Simulation summary

We ran SevenNet-0 (machine-learned potential) on ordered Cu3Sn0.5Ge0.5 (Pmm2) (+2% strain applied along the [001] axis) and found that its E_strained − E_unstrained is 0.718 meV atom⁻¹ and its uniaxial stress (tension positive) is 0.831 GPa.

When Co7 Cu1 Ta4 (C2/m) is calculated with DFT-LDA, the density of states within about 0.4 eV of the Fermi energy is 1.348 states/eV per atom.

We ran optB86b-vdW on α-SnO (P4/nmm) and found that its elastic constant C44 is 30.54 GPa and its Hill-averaged Poisson ratio is 0.247.

When Y2ScAlO6 (P-6m2) is calculated with B3LYP, the calculated VBM–CBM gap is 5.14 eV.

When Cu2SnF6 (P-31m) is calculated with GGA-PBE, the lowest zone-center optical phonon frequency (negative if imaginary) is 74.47 cm-1.

When Al1 Ga1 In2 O6 (P-6m2) (+2.4% biaxial strain parallel to (0001)) is calculated with PBE0@PBE, the calculated E_g (direct) is 4.291 eV.

We ran HSE06@PBE on ordered Sn0.25Si0.75O2 (C2/m) (+1% biaxial strain parallel to (100)) and found that its calculated VBM–CBM gap is 5.27 eV.

We ran WC on ordered Sc0.8Al0.2N (I4/mmm) (+2% strain applied along the [100] axis) and found that its calculated VBM–CBM gap is 0.00 eV.